With r²SCAN + spin-orbit coupling, we obtain for Fe4TiSi3 (P4/mmm, tetragonal) (remark: The undoped crystal's own electrons and holes change the coefficient by 10 μV/K or more up to 10¹⁹ per cm³ at 300 K, up to 10²⁰ at 600 K and up to 10²⁰ at 900 K, and the second set's often at heavier doping and lower temperature too. Those values hang on the gap, and on giving electrons and holes the same relaxation time. HSE06 gives these bands a gap of 1.10 eV) a number density of carriers of each sign without doping at room temperature of 3.6e+18 cm⁻³, a number density of carriers of each sign without doping at 600 K of 5e+19 cm⁻³ and a number density of carriers of each sign without doping at 900 K of 1.7e+20 cm⁻³.
With DFT-HSE06, we obtain for Sr6CdSn(BO3)6 (R-3) an electronic dielectric constant of 2.99, a RI of 1.73, an optical birefringence of 0.020, a sub-bandgap reflectance of 0.071 and an electronic contribution to the polarizability of 37.9 Å³ per formula unit.
Calculations on NbY3O7 (C222_1, orthorhombic) with DFT-r2SCAN yield a d_NN(Nb–O) of 1.91 Å and a d_NN(Y–O) of 2.21 Å.
Calculations on Rh2ZrHfSb2 (R3m, rhombohedral) (at 300 K) with DFT-r2SCAN yield a median MFP of heat-carrying phonons of 51 nm, a median v_g (heat carriers) of 2.5 km/s and a median relaxation time of heat-carrying phonons of 19 ps.